Q: What does r2SCAN give for the NbAu (001) surface in P4/nmm, No. 129?
A: The surface energy is 1.65 J m-2.

Task: estimate the r2SCAN+rVV10 result for NiAs-type ScTe.
Answer: shear modulus 39 GPa and Young's modulus of elasticity 98 GPa

Q: What does HSE06 give for CsBaI$_{3}$ in Pnma, No. 62?
A: The calculated min. direct gap is 4.64 eV and the calculated band gap in the presence of spin-orbit coupling is 4.36 eV.

Task: estimate the r2SCAN result for the Sc$_{16}$HfCo$_{24}$Ir$_{7}$ (10$\bar{1}$) surface in C2/m, No. 12.
Answer: surface energy 2.04 J m-2

Q: What does r2SCAN+rVV10 give for Hf$_{3}$SiO in Cmcm, No. 63?
A: The formation enthalpy is -1.56 eV/atom.

Q: What does a hydrogen-like model (on r2SCAN's band mass) give for interstitial Na in bixbyite In2O3 in Ia-3 (remark: a hydrogen-like estimate)?
A: The donor CTL below the CB minimum is 0.03 eV and the energy separation between the deepest defect level and the nearest band edge is 0.03 eV.

Q: What does r2SCAN give for Nb$_{2}$O$_{5}$ in C2, No. 5?
A: The density is 5.55 g/cm3, the formation energy ΔE$_{cp}$ relative to the most competing phases is 354 meV/atom and the cohesive energy (E$_{coh}$) is 6.40 eV/atom.
Experiment gives Nb2O5 (phase not stated) a density of 4.55 g/cm³ and a cohesive energy of 6.85 eV per atom (atomization enthalpy at 298 K, from measured heats, thermochemical cycle).

Task: estimate the a hydrogen-like model (on r2SCAN's band mass) result for the Zr$_{In}$ defect in Ca$_{3}$In$_{2}$O$_{6}$ in Pmc2$_{1}$, No. 26 (remark: a hydrogen-like estimate).
Answer: donor CTL below the CB minimum 0.02 eV and energy separation between the deepest defect level and the nearest band edge 0.02 eV

Task: estimate the r2SCANh result for Mg$_{8}$Hg$_{4}$CdZn$_{3}$S$_{16}$ in I$\bar{4}$m2, No. 119.
Answer: mean atomic volume 22.9 A^3/atom

Task: estimate the PBEsol result for the Hf$_{2}$CuSi$_{4}$ (111) surface in Cmcm, No. 63.
Answer: electron work function 4.29 eV

Task: estimate the r2SCAN result for La$_{3}$InTe$_{6}$ in Cmc2$_{1}$, No. 36.
Answer: mean atomic volume 37.4 A^3/atom

Q: What does BEEF-vdW, on RPBE's structures give for the B20 RhSi (100) surface?
A: The energy of adsorption E$_{ad}$ of hydrogen at the BEEF-vdW level is 0.19 eV, the ΔE_CO* (BEEF-vdW) is -1.23 eV and the BEEF-vdW adsorption energy difference E$_{ads}$(H) − E$_{ads}$(CO) is 1.42 eV.

Task: estimate the r2SCAN+rVV10 result for Hg$_{7}$Cd$_{8}$PtTe$_{8}$S$_{8}$ in P1, No. 1.
Answer: formation enthalpy -0.37 eV/atom

Task: estimate the r2SCAN+rVV10 result for Ag$_{2}$ZrF$_{7}$ in Cmcm, No. 63.
Answer: density 4.93 g/cm3, formation energy ΔE$_{cp}$ relative to the most competing phases 131 meV/atom and cohesive energy (E$_{coh}$) 4.42 eV/atom

Q: What does HSE06 give for antifluorite K$_{2}$Te?
A: The calculated min. direct gap is 2.99 eV and the calculated band gap in the presence of spin-orbit coupling is 2.71 eV.

Task: estimate the HSE06 result for LaBi5O9 in Cm.
Answer: calculated VBM–CBM gap 2.13 eV

Task: estimate the r2SCAN result for Cu$_{2}$Ga$_{2}$TeSe$_{3}$ in C2, No. 5.
Answer: formation enthalpy -0.50 eV/atom

Task: estimate the LDA result for the Ti$_{2}$Si (101) surface in I4/mcm, No. 140.
Answer: surface energy 2.46 J m-2

Q: What does vdW-DF-cx give for scheelite-type SrMoO$_{4}$ in I4$_{1}$/a, No. 88?
A: The density is 4.73 g/cm3 and the formation energy ΔE$_{cp}$ relative to the most competing phases is -223 meV/atom.
Measurements on SrMoO4 (I41/a) find a density of 4.662 g/cm³ (scheelite).

Q: What does r2SCAN give for the GdNiAl$_{2}$ (041) surface in Cmcm, No. 63?
A: The electron work function is 3.68 eV.

Q: What does r2SCAN give for W$_{2}$Ir$_{3}$B$_{5}$ in P$\bar{6}$m2, No. 187?
A: The mean atomic volume is 10.9 A^3/atom.

Q: What does r2SCAN+rVV10 give for C$_{4}$P$_{2}$F$_{12}$ in P$\bar{1}$, No. 2?
A: The formation enthalpy is -1.54 eV/atom.

Task: estimate the HSE06 (on a learned potential's structures, which DFT didn't relax again where its forces were small, with any size correction from that potential's own relaxations, and in HSE06's lattice) result for MgHfO$_{3}$ in R3c, No. 161.
Answer: HSE06 hydrogen interstitial migration energy for three-dimensional diffusion 0.757 eV

Task: estimate the the study of adsorption in HSE06+D4 (starting from r2SCAN's structures) result for the Zr$_{3}$Ge (001) surface in P4$_{2}$/n, No. 86.
Answer: E$_{ads}$(O) from HSE06+D4 -3.80 eV